Calculated properties

With HISS, we obtain for interstitial H near the interface of SiO2 on Si(110) (0.1 Å into the Si from interface 2, bonded to 2 Si at charge +1, bonded to 1 Si at charge -1) (remark: one site in one model; shallow levels aren't counted; its depth differs with its charge) a stable charge with the Fermi level at the VBM of Si of 1 e and a stable charge with the Fermi level at the CBM of Si of -1 e.